Relaxed structures from a DFT study of the etch step (*NH)(*O)SiF2 + HF(g) → (*NH)SiF3 + *OH (HF breaking the Si-O back bond; once the site has reacted with 1 HF) on amorphous Si2N2O with 1.7 NH2, 3.4 OH and 3.4 NH per nm²

They can include metastable forms, forms that only their symmetry keeps from distorting, and reference structures, such as a clean host or a free molecule. Many lattices were held, and may come from another functional. Learned potentials proposed many of the starting structures, and made any amorphous part.

A slab (3 F, 25 H, 38 N, 17 O and 35 Si atoms), relaxed in r2SCAN+rVV10 with the first 43 atoms held:
118
Lattice="10.922 0 0 0.0679 10.7905 0 0 0 27.5" pbc="T T F"
H 0.708 9.594 6
H 10.115 7.177 6.79
N 0.896 10.101 6.853
H 7.609 5.787 6.981
H 4.85 7.588 7.139
H 3.106 3.447 7.18
H 0.412 4.178 7.151
H 6.426 8.573 7.28
H 3.903 5.499 7.486
H 7.761 3.693 7.649
O 9.733 1.228 7.785
H 4.053 0.94 7.923
N 7.094 8.241 7.956
Si 10.594 10.637 7.956
N 2.712 3.195 8.079
Si 4.576 6.609 8.206
Si 7.427 6.565 8.23
Si 10.137 7.73 8.165
N 9.49 9.339 8.226
N 7.232 0.273 8.261
Si 1.631 9.395 8.302
H 3.095 9.39 8.338
N 7.762 3.069 8.437
Si 1.142 3.917 8.402
H 6.286 0.528 8.525
Si 8.35 1.501 8.583
N 0.922 7.84 8.628
Si 3.59 1.934 8.909
Si 7.85 9.495 8.861
N 6.018 6.035 9.082
N 8.939 6.819 9.06
N 0.775 10.541 9.269
N 3.588 7.161 9.469
O 0.424 2.97 9.571
N 1.164 5.246 9.554
Si 1.85 6.815 9.665
O 4.874 2.335 9.835
O 2.588 1.441 10.069
Si 8.107 3.356 10.133
N 8.503 1.684 10.305
N 9.365 4.446 10.44
Si 9.002 6.091 10.548
Si 0.161 4.258 10.594
Si 1.465 0.43 10.614
N 7.669 9.657 10.61
Si 6.163 5.461 10.72
N 6.687 3.829 10.952
Si 3.832 7.193 11.181
Si 7.784 0.533 11.258
Si 5.584 2.543 11.278
O 10.323 6.621 11.301
N 2.103 7.242 11.349
O 2.443 10.005 11.266
N 7.508 6.331 11.359
O 4.793 5.893 11.508
N 0.471 1.024 11.92
N 6.28 1.092 11.948
Si 1.797 8.759 12.08
N 0.133 9.088 12.123
O 4.394 8.365 12.161
O 4.601 3.282 12.287
N 0.383 4.015 12.339
Si 7.959 9.218 12.319
N 8.815 10.726 12.539
Si 10.406 7.619 12.593
Si 10.48 10.607 12.716
Si 0.838 2.431 12.886
Si 7.95 6.431 13.006
N 8.802 7.919 12.995
Si 5.9 0.194 13.436
N 2.44 2.33 13.404
H 4.203 5.498 13.399
N 6.614 9.35 13.39
Si 3.74 3.397 13.633
Si 10.652 5.033 13.73
N 8.892 5.166 13.705
N 0.332 6.687 13.732
N 2.316 8.623 13.724
Si 3.973 9.007 13.672
N 4.275 10.721 13.729
O 3.561 4.986 13.92
N 6.79 6.482 14.242
O 10.878 2.13 14.25
O 10.709 10.457 14.358
Si 3.24 1.178 14.452
O 6.592 1.004 14.681
Si 6.437 8.139 14.693
O 6.75 3.717 14.783
Si 1.403 7.579 14.77
N 4.379 2.437 14.91
Si 7.618 5.081 14.952
N 4.781 8.287 14.985
N 0.302 4.493 15.246
Si 0.327 0.896 15.251
Si 6.032 2.373 15.373
H 2.825 5.832 15.36
N 2.005 0.667 15.521
H 4.256 7.594 15.509
H 10.961 9.133 15.472
H 10.894 3.622 15.624
N 2.382 6.637 15.811
H 8.258 8.75 15.83
O 0.539 8.41 15.887
H 0.244 5.214 15.954
O 7.335 8.539 16.004
H 2.281 10.735 16.205
N 7.985 5.282 16.582
O 10.5 1.025 16.679
H 9.537 1.051 16.677
H 8.344 6.155 16.94
N 6.443 2.257 17.023
H 8.219 4.495 17.168
H 6.278 1.369 17.479
Si 2.243 6.587 17.482
H 6.156 3.009 17.635
F 3.262 5.524 18.047
F 0.812 6.154 17.994
F 2.571 7.968 18.161

A slab (3 F, 25 H, 38 N, 17 O and 35 Si atoms), relaxed in r2SCAN+rVV10 with the first 43 atoms held:
118
Lattice="10.922 0 0 0.0679 10.7905 0 0 0 27.5" pbc="T T F"
H 0.708 9.594 6
H 10.115 7.177 6.79
N 0.896 10.101 6.853
H 7.609 5.787 6.981
H 4.85 7.588 7.139
H 3.106 3.447 7.18
H 0.412 4.178 7.151
H 6.426 8.573 7.28
H 3.903 5.499 7.486
H 7.761 3.693 7.649
O 9.733 1.228 7.785
H 4.053 0.94 7.923
N 7.094 8.241 7.956
Si 10.594 10.637 7.956
N 2.712 3.195 8.079
Si 4.576 6.609 8.206
Si 7.427 6.565 8.23
Si 10.137 7.73 8.165
N 9.49 9.339 8.226
N 7.232 0.273 8.261
Si 1.631 9.395 8.302
H 3.095 9.39 8.338
N 7.762 3.069 8.437
Si 1.142 3.917 8.402
H 6.286 0.528 8.525
Si 8.35 1.501 8.583
N 0.922 7.84 8.628
Si 3.59 1.934 8.909
Si 7.85 9.495 8.861
N 6.018 6.035 9.082
N 8.939 6.819 9.06
N 0.775 10.541 9.269
N 3.588 7.161 9.469
O 0.424 2.97 9.571
N 1.164 5.246 9.554
Si 1.85 6.815 9.665
O 4.874 2.335 9.835
O 2.588 1.441 10.069
Si 8.107 3.356 10.133
N 8.503 1.684 10.305
N 9.365 4.446 10.44
Si 9.002 6.091 10.548
Si 0.161 4.258 10.594
Si 1.462 0.431 10.612
N 7.658 9.666 10.613
Si 6.161 5.462 10.72
N 6.689 3.83 10.951
Si 3.85 7.193 11.183
Si 7.778 0.541 11.263
Si 5.578 2.558 11.278
O 10.331 6.607 11.303
O 2.439 10.004 11.267
N 7.508 6.33 11.36
N 2.115 7.224 11.363
O 4.796 5.896 11.491
N 0.437 1.021 11.891
N 6.28 1.115 11.969
Si 1.798 8.754 12.08
N 0.132 9.08 12.104
O 4.573 3.324 12.249
O 4.392 8.38 12.157
N 0.393 4.021 12.343
Si 7.954 9.226 12.325
N 8.809 10.732 12.544
Si 10.404 7.617 12.587
Si 10.474 10.596 12.701
Si 0.813 2.412 12.867
Si 7.947 6.44 13.007
N 8.802 7.922 12.973
H 2.7 5.355 13.127
N 2.426 2.268 13.319
Si 5.894 0.209 13.448
N 6.618 9.369 13.411
Si 3.66 3.41 13.557
Si 10.637 5.036 13.741
N 8.888 5.169 13.701
N 0.335 6.691 13.737
N 2.31 8.627 13.727
Si 3.97 9.012 13.67
N 4.273 10.727 13.732
O 3.251 4.959 13.82
O 10.877 2.126 14.246
N 6.814 6.504 14.267
O 10.727 10.446 14.333
Si 3.229 1.189 14.417
O 6.536 1.02 14.729
Si 6.436 8.143 14.702
O 6.764 3.734 14.799
Si 1.388 7.602 14.786
N 4.34 2.504 14.85
Si 7.63 5.101 14.963
N 4.777 8.304 14.988
Si 0.332 0.878 15.233
N 0.278 4.495 15.257
Si 5.978 2.425 15.367
H 2.78 5.83 15.374
N 2.013 0.685 15.51
H 4.26 7.586 15.488
H 10.888 3.617 15.632
H 10.809 9.028 15.577
N 2.376 6.655 15.821
O 0.538 8.406 15.929
H 0.229 5.213 15.968
O 7.406 8.47 15.984
H 2.3 10.757 16.194
H 7.35 9.37 16.318
N 8.009 5.31 16.591
H 9.542 1.024 16.653
O 10.504 1.001 16.663
H 8.401 6.186 16.907
N 6.311 2.34 17.039
H 8.269 4.532 17.177
H 5.984 1.53 17.547
Si 2.247 6.615 17.493
H 6.112 3.17 17.583
F 0.841 6.132 18.029
F 3.309 5.593 18.057
F 2.536 8.011 18.159

A slab (3 F, 25 H, 38 N, 17 O and 35 Si atoms), relaxed in r2SCAN+rVV10 with the first 43 atoms held:
118
Lattice="10.922 0 0 0.0679 10.7905 0 0 0 27.5" pbc="T T F"
H 0.708 9.594 6
H 10.115 7.177 6.79
N 0.896 10.101 6.853
H 7.609 5.787 6.981
H 4.85 7.588 7.139
H 3.106 3.447 7.18
H 0.412 4.178 7.151
H 6.426 8.573 7.28
H 3.903 5.499 7.486
H 7.761 3.693 7.649
O 9.733 1.228 7.785
H 4.053 0.94 7.923
N 7.094 8.241 7.956
Si 10.594 10.637 7.956
N 2.712 3.195 8.079
Si 4.576 6.609 8.206
Si 7.427 6.565 8.23
Si 10.137 7.73 8.165
N 9.49 9.339 8.226
N 7.232 0.273 8.261
Si 1.631 9.395 8.302
H 3.095 9.39 8.338
N 7.762 3.069 8.437
Si 1.142 3.917 8.402
H 6.286 0.528 8.525
Si 8.35 1.501 8.583
N 0.922 7.84 8.628
Si 3.59 1.934 8.909
Si 7.85 9.495 8.861
N 6.018 6.035 9.082
N 8.939 6.819 9.06
N 0.775 10.541 9.269
N 3.588 7.161 9.469
O 0.424 2.97 9.571
N 1.164 5.246 9.554
Si 1.85 6.815 9.665
O 4.874 2.335 9.835
O 2.588 1.441 10.069
Si 8.107 3.356 10.133
N 8.503 1.684 10.305
N 9.365 4.446 10.44
Si 9.002 6.091 10.548
Si 0.161 4.258 10.594
Si 1.465 0.429 10.613
N 7.663 9.662 10.61
Si 6.158 5.463 10.717
N 6.691 3.833 10.945
Si 3.834 7.166 11.191
Si 7.78 0.539 11.259
Si 5.581 2.564 11.279
O 10.334 6.59 11.312
O 2.44 10.004 11.271
N 7.505 6.332 11.352
N 2.1 7.23 11.352
O 4.79 5.877 11.491
N 0.456 1.021 11.907
N 6.275 1.111 11.947
Si 1.8 8.749 12.075
N 0.135 9.076 12.121
O 4.391 8.352 12.161
O 4.601 3.365 12.268
Si 7.963 9.22 12.317
N 0.381 4 12.359
N 8.818 10.726 12.534
Si 10.403 7.612 12.588
Si 10.481 10.6 12.719
Si 0.852 2.397 12.887
Si 7.924 6.441 13.001
N 8.803 7.911 12.97
N 2.471 2.282 13.342
Si 5.915 0.204 13.434
N 6.622 9.356 13.392
Si 3.746 3.363 13.607
Si 10.567 5.029 13.656
N 8.851 5.155 13.686
N 0.318 6.652 13.739
N 2.315 8.604 13.723
Si 3.976 9 13.662
N 4.29 10.709 13.699
O 3.38 4.872 14.124
N 6.783 6.507 14.242
O 0.05 2.162 14.298
O 10.756 10.472 14.336
Si 3.26 1.148 14.428
O 6.625 1.018 14.663
Si 6.446 8.151 14.695
O 6.732 3.73 14.763
Si 1.381 7.584 14.762
N 4.397 2.414 14.875
Si 7.578 5.098 14.973
N 4.789 8.332 14.994
Si 0.351 0.881 15.285
Si 6.038 2.373 15.378
N 10.854 4.46 15.357
N 2.046 0.648 15.506
H 10.818 9.035 15.544
H 0.81 3.989 15.566
H 4.287 7.731 15.629
Si 3.272 5.253 15.686
H 10.045 3.772 15.761
N 2.338 6.634 15.84
H 10.808 5.296 15.944
O 0.518 8.38 15.897
O 7.415 8.467 15.976
H 2.284 0.009 16.256
H 7.455 9.386 16.262
F 9.098 3.025 16.387
F 4.687 5.421 16.369
F 2.585 4.082 16.524
N 8.017 5.483 16.542
O 10.518 0.984 16.686
H 9.854 1.74 16.688
H 2.134 6.917 16.794
H 7.976 6.437 16.869
N 6.199 2.203 17.056
H 8.314 4.782 17.201
H 7.149 2.278 17.404
H 5.572 2.738 17.64

A slab (2 F, 24 H, 38 N, 17 O and 35 Si atoms), relaxed in r2SCAN+rVV10 with the first 43 atoms held:
116
Lattice="10.922 0 0 0.0679 10.7905 0 0 0 27.5" pbc="T T F"
H 0.708 9.594 6
H 10.115 7.177 6.79
N 0.896 10.101 6.853
H 7.609 5.787 6.981
H 4.85 7.588 7.139
H 3.106 3.447 7.18
H 0.412 4.178 7.151
H 6.426 8.573 7.28
H 3.903 5.499 7.486
H 7.761 3.693 7.649
O 9.733 1.228 7.785
H 4.053 0.94 7.923
N 7.094 8.241 7.956
Si 10.594 10.637 7.956
N 2.712 3.195 8.079
Si 4.576 6.609 8.206
Si 7.427 6.565 8.23
Si 10.137 7.73 8.165
N 9.49 9.339 8.226
N 7.232 0.273 8.261
Si 1.631 9.395 8.302
H 3.095 9.39 8.338
N 7.762 3.069 8.437
Si 1.142 3.917 8.402
H 6.286 0.528 8.525
Si 8.35 1.501 8.583
N 0.922 7.84 8.628
Si 3.59 1.934 8.909
Si 7.85 9.495 8.861
N 6.018 6.035 9.082
N 8.939 6.819 9.06
N 0.775 10.541 9.269
N 3.588 7.161 9.469
O 0.424 2.97 9.571
N 1.164 5.246 9.554
Si 1.85 6.815 9.665
O 4.874 2.335 9.835
O 2.588 1.441 10.069
Si 8.107 3.356 10.133
N 8.503 1.684 10.305
N 9.365 4.446 10.44
Si 9.002 6.091 10.548
Si 0.161 4.258 10.594
Si 1.465 0.429 10.612
N 7.656 9.667 10.609
Si 6.16 5.464 10.72
N 6.689 3.831 10.952
Si 3.833 7.164 11.189
Si 7.774 0.543 11.262
Si 5.57 2.57 11.285
O 10.333 6.607 11.299
O 2.447 10.01 11.27
N 7.508 6.33 11.359
N 2.102 7.237 11.351
O 4.791 5.875 11.492
N 0.455 1.023 11.905
N 6.276 1.121 11.974
Si 1.804 8.756 12.074
N 0.138 9.088 12.109
O 4.399 8.348 12.154
O 4.579 3.368 12.266
N 0.399 4.009 12.338
Si 7.962 9.216 12.31
N 8.809 10.728 12.538
Si 10.413 7.62 12.579
Si 10.475 10.602 12.703
Si 0.843 2.416 12.873
Si 7.96 6.431 13.002
N 8.81 7.917 12.967
N 2.456 2.272 13.349
Si 5.907 0.179 13.438
N 6.622 9.339 13.388
Si 3.723 3.367 13.609
Si 10.657 5.037 13.71
N 8.905 5.158 13.686
N 0.335 6.694 13.73
N 2.322 8.617 13.723
Si 3.984 8.981 13.656
N 4.286 10.692 13.703
O 3.366 4.855 14.15
O 10.919 2.135 14.265
N 6.826 6.477 14.261
O 10.713 10.456 14.34
Si 3.254 1.14 14.409
O 6.602 0.944 14.724
Si 6.457 8.122 14.688
N 4.415 2.393 14.845
O 6.81 3.676 14.775
Si 1.399 7.588 14.768
Si 7.643 5.067 14.943
N 4.802 8.305 14.985
Si 0.352 0.872 15.237
N 0.322 4.526 15.228
Si 6.051 2.354 15.355
N 2.032 0.639 15.496
H 10.826 9.025 15.52
H 0.097 3.623 15.606
H 4.292 7.664 15.578
Si 3.233 5.233 15.717
H 0.218 5.241 15.936
N 2.383 6.676 15.851
O 0.547 8.41 15.904
O 7.437 8.467 15.96
H 2.3 10.657 16.124
H 7.487 9.405 16.172
F 4.704 5.442 16.303
N 8.041 5.281 16.567
O 10.536 1.009 16.674
H 9.576 1.085 16.663
F 2.686 4.104 16.68
H 2.186 6.972 16.802
H 8.363 6.184 16.885
N 6.403 2.296 17.026
H 8.35 4.521 17.151
H 6.233 3.152 17.541
H 6.041 1.515 17.556

A slab (3 F, 25 H, 38 N, 17 O and 35 Si atoms), relaxed in r2SCAN+rVV10 with the first 43 atoms held:
118
Lattice="10.922 0 0 0.0679 10.7905 0 0 0 27.5" pbc="T T F"
H 0.708 9.594 6
H 10.115 7.177 6.79
N 0.896 10.101 6.853
H 7.609 5.787 6.981
H 4.85 7.588 7.139
H 3.106 3.447 7.18
H 0.412 4.178 7.151
H 6.426 8.573 7.28
H 3.903 5.499 7.486
H 7.761 3.693 7.649
O 9.733 1.228 7.785
H 4.053 0.94 7.923
N 7.094 8.241 7.956
Si 10.594 10.637 7.956
N 2.712 3.195 8.079
Si 4.576 6.609 8.206
Si 7.427 6.565 8.23
Si 10.137 7.73 8.165
N 9.49 9.339 8.226
N 7.232 0.273 8.261
Si 1.631 9.395 8.302
H 3.095 9.39 8.338
N 7.762 3.069 8.437
Si 1.142 3.917 8.402
H 6.286 0.528 8.525
Si 8.35 1.501 8.583
N 0.922 7.84 8.628
Si 3.59 1.934 8.909
Si 7.85 9.495 8.861
N 6.018 6.035 9.082
N 8.939 6.819 9.06
N 0.775 10.541 9.269
N 3.588 7.161 9.469
O 0.424 2.97 9.571
N 1.164 5.246 9.554
Si 1.85 6.815 9.665
O 4.874 2.335 9.835
O 2.588 1.441 10.069
Si 8.107 3.356 10.133
N 8.503 1.684 10.305
N 9.365 4.446 10.44
Si 9.002 6.091 10.548
Si 0.161 4.258 10.594
Si 1.464 0.429 10.613
N 7.66 9.66 10.607
Si 6.16 5.463 10.72
N 6.69 3.83 10.951
Si 3.834 7.162 11.189
Si 7.778 0.536 11.253
Si 5.574 2.565 11.28
O 10.334 6.603 11.302
O 2.449 10.01 11.27
N 7.507 6.329 11.363
N 2.103 7.236 11.351
O 4.788 5.87 11.491
N 0.453 1.021 11.907
N 6.27 1.106 11.944
Si 1.806 8.756 12.075
N 0.14 9.085 12.106
O 4.403 8.344 12.156
O 4.597 3.355 12.285
N 0.394 4.004 12.342
Si 7.967 9.215 12.311
N 8.811 10.727 12.531
Si 10.416 7.619 12.581
Si 10.476 10.597 12.706
Si 0.832 2.409 12.883
Si 7.958 6.436 13.007
N 8.813 7.916 12.969
N 2.453 2.273 13.343
Si 5.903 0.173 13.406
N 6.625 9.339 13.387
Si 3.71 3.371 13.606
Si 10.661 5.038 13.712
N 8.909 5.16 13.687
N 0.339 6.693 13.733
N 2.327 8.617 13.723
Si 3.989 8.98 13.658
N 4.286 10.696 13.694
O 3.368 4.863 14.144
O 10.919 2.122 14.278
N 6.832 6.487 14.279
O 10.714 10.442 14.336
Si 3.243 1.135 14.401
O 6.599 0.982 14.657
Si 6.474 8.145 14.715
O 6.843 3.68 14.785
Si 1.402 7.592 14.77
N 4.394 2.406 14.862
Si 7.665 5.087 14.95
N 4.811 8.319 14.99
N 0.311 4.52 15.231
Si 0.335 0.85 15.258
Si 6.037 2.368 15.289
N 2.03 0.637 15.488
H 10.812 9.006 15.547
H 0.142 3.607 15.611
H 4.303 7.692 15.598
Si 3.254 5.247 15.711
H 0.308 5.237 15.942
N 2.391 6.68 15.85
O 0.553 8.403 15.913
O 7.445 8.464 15.985
H 2.304 10.675 16.137
F 4.729 5.449 16.287
H 7.531 9.376 16.306
N 8.073 5.278 16.589
O 10.552 0.957 16.694
F 2.706 4.118 16.675
H 9.614 0.711 16.82
H 2.202 6.982 16.802
H 8.176 6.244 16.886
N 6.367 2.226 17.009
H 8.827 4.718 16.964
H 7.333 1.125 17.134
F 7.977 0.314 17.184
H 6.707 3.103 17.402
H 5.561 1.944 17.56

A slab (2 F, 24 H, 38 N, 17 O and 35 Si atoms), relaxed in r2SCAN+rVV10 with the first 43 atoms held:
116
Lattice="10.922 0 0 0.0679 10.7905 0 0 0 27.5" pbc="T T F"
H 0.708 9.594 6
H 10.115 7.177 6.79
N 0.896 10.101 6.853
H 7.609 5.787 6.981
H 4.85 7.588 7.139
H 3.106 3.447 7.18
H 0.412 4.178 7.151
H 6.426 8.573 7.28
H 3.903 5.499 7.486
H 7.761 3.693 7.649
O 9.733 1.228 7.785
H 4.053 0.94 7.923
N 7.094 8.241 7.956
Si 10.594 10.637 7.956
N 2.712 3.195 8.079
Si 4.576 6.609 8.206
Si 7.427 6.565 8.23
Si 10.137 7.73 8.165
N 9.49 9.339 8.226
N 7.232 0.273 8.261
Si 1.631 9.395 8.302
H 3.095 9.39 8.338
N 7.762 3.069 8.437
Si 1.142 3.917 8.402
H 6.286 0.528 8.525
Si 8.35 1.501 8.583
N 0.922 7.84 8.628
Si 3.59 1.934 8.909
Si 7.85 9.495 8.861
N 6.018 6.035 9.082
N 8.939 6.819 9.06
N 0.775 10.541 9.269
N 3.588 7.161 9.469
O 0.424 2.97 9.571
N 1.164 5.246 9.554
Si 1.85 6.815 9.665
O 4.874 2.335 9.835
O 2.588 1.441 10.069
Si 8.107 3.356 10.133
N 8.503 1.684 10.305
N 9.365 4.446 10.44
Si 9.002 6.091 10.548
Si 0.161 4.258 10.594
Si 1.465 0.429 10.612
N 7.656 9.668 10.61
Si 6.16 5.464 10.72
N 6.689 3.831 10.952
Si 3.834 7.164 11.189
Si 7.774 0.544 11.263
Si 5.57 2.57 11.285
O 10.333 6.606 11.299
O 2.448 10.011 11.271
N 7.508 6.331 11.359
N 2.102 7.237 11.351
O 4.79 5.875 11.491
N 0.453 1.023 11.904
N 6.276 1.122 11.976
Si 1.804 8.756 12.075
N 0.139 9.088 12.108
O 4.399 8.348 12.154
O 4.578 3.369 12.264
N 0.398 4.008 12.338
Si 7.962 9.216 12.31
N 8.809 10.728 12.538
Si 10.413 7.621 12.579
Si 10.475 10.601 12.703
Si 0.841 2.414 12.873
Si 7.961 6.433 13.002
N 8.811 7.918 12.967
N 2.455 2.27 13.346
Si 5.907 0.179 13.439
N 6.623 9.339 13.389
Si 3.72 3.366 13.605
Si 10.658 5.037 13.708
N 8.906 5.159 13.684
N 0.335 6.694 13.729
N 2.323 8.616 13.723
Si 3.985 8.98 13.657
N 4.286 10.691 13.705
O 3.364 4.854 14.148
O 10.919 2.133 14.266
N 6.827 6.477 14.261
O 10.714 10.455 14.338
Si 3.253 1.139 14.407
O 6.599 0.944 14.73
Si 6.457 8.121 14.689
N 4.413 2.393 14.84
O 6.808 3.676 14.76
Si 1.4 7.586 14.768
Si 7.643 5.064 14.938
N 4.802 8.303 14.986
Si 0.353 0.869 15.237
N 0.325 4.525 15.226
Si 6.048 2.358 15.351
N 2.033 0.639 15.496
H 10.833 9.028 15.517
H 0.103 3.621 15.603
H 4.293 7.659 15.576
Si 3.232 5.229 15.715
H 0.224 5.239 15.936
N 2.384 6.673 15.851
O 0.548 8.408 15.903
O 7.436 8.472 15.96
H 2.305 10.666 16.134
H 7.494 9.412 16.16
F 4.703 5.436 16.302
N 8.042 5.26 16.563
O 10.537 1 16.674
H 9.576 1.07 16.661
F 2.686 4.1 16.678
H 2.191 6.972 16.802
H 8.384 6.149 16.897
N 6.396 2.324 17.024
H 8.302 4.482 17.149
H 6.189 3.183 17.521
H 6.047 1.542 17.562
